## Ca4Tl3Sn (space group P4/mmm)
r²SCAN+rVV10 with HSE06's edges results
electron barrier height Φ_e of the Schottky contact to GaN(10−10), calculated with r2SCAN+rVV10 and HSE06 band-edge positions: 1.42 eV
r2SCAN+rVV10 p-type SBH with GaN(10−10) using band edges from HSE06: 1.83 eV